Simulation summary

formula; symmetry; system; method; result
Zn5Se3STe; Cm; -1% biaxial strain in the (001) plane; DFT-r2SCAN; "E(ε) − E(0) 1.295 meV atom⁻¹; average in-plane stress (tensile positive) -0.906 GPa"
Cd2Sn2As2BiSb; #5; uniaxial [100] strain of +1.2%; SevenNet-l3i5+D3(BJ) (machine-learned potential); "E(ε) − E(0) 0.376 meV atom⁻¹; applied uniaxial stress (σ > 0 for tension) 0.320 GPa"
MgVI4; #166; uniaxial [11-20] strain of +1.2%; PET-OMat-S+D3(BJ) (machine-learned potential); "E(ε) − E(0) 0.752 meV atom⁻¹; applied uniaxial stress (σ > 0 for tension) 0.612 GPa"
SiGe; P63mc; +1% biaxial strain in the (10-10) plane, other dimensions held; DFT (LDA); "E(ε) − E(0) 2.754 meV atom⁻¹; average in-plane stress (tensile positive) 2.094 GPa"
In3Ga5P2As6; #160; (0001) biaxial strain, ε = -0.8%; MACE-MPA-0+D3(BJ) (machine-learned potential); "E(ε) − E(0) 1.292 meV atom⁻¹; average in-plane stress (tensile positive) -1.080 GPa"
TiS; P-6m2; +0.75% shear strain between [1-100] and [0001]; MACE-MPA-0 (machine-learned potential); "E(ε) − E(0) 0.283 meV atom⁻¹; shear stress component 0.808 GPa"
MgCdSTe; #160; (0001) biaxial strain, ε = +2%; DFT-r2SCAN; "E(ε) − E(0) 5.632 meV atom⁻¹; average in-plane stress (tensile positive) 1.631 GPa"
Cu2HgZrSe2Te2; #42; (100) biaxial strain, ε = -1%; DFT (LDA); "E(ε) − E(0) 1.387 meV atom⁻¹; average in-plane stress (tensile positive) -0.849 GPa"